Simulation summary

r2SCAN ΔSCF on r2SCAN+rVV10 geometries predicts that a surface Hf atom (bonded to 6 O, and to N of the adsorbate; 1.8 Å below the adsorbate-free surface's top heavy atom) beside intact adsorbed NMe3 on hydroxylated monoclinic HfO2(-111), with 2.3 terminal OH and 2.3 bridging OH per nm² (coverage 0.76 per nm²) (remark: its lab check passed, but had no case like this; its calibration, in a metal, may not carry over; less sure for a transition metal in a compound) has a Hf 4f7/2 BE (vs. E_vac of the adsorbate-free surface, one-point calibration to experiment) of 21.19 eV.